Simulation summary

Calculations on Cd7Mg16Bi2Te23 (No. 1) with r²SCAN with spin-orbit coupling yield a r²SCAN spin-splitting energy ΔE at the VBM of 20 meV, a linear-in-k spin-splitting parameter of the valence band edge from r²SCAN of 0.30 eV Å, a Rashba contribution to the spin texture at the valence band edge (r2SCAN) of 10 %, a r2SCAN share of the spin texture along one axis near the VBM of 57 % and an overall single-axis fraction of the VBM spin texture (r2SCAN) of 57 %.
Calculations on ordered Li2Cd0.5Zn0.5In2Se2S3 (No. 11) with r²SCAN with spin-orbit coupling yield a r²SCAN spin-splitting energy ΔE at the VBM of 0.000 meV, a linear-in-k spin-splitting parameter of the valence band edge from r²SCAN of 0.00 eV Å, a Rashba contribution to the spin texture at the valence band edge (r2SCAN) of 0.00 %, a conduction-band-edge spin splitting calculated with r²SCAN of 0.000 meV and a coefficient of the k-linear term in the conduction-band-edge spin splitting calculated with r2SCAN of 0.00 eV Å.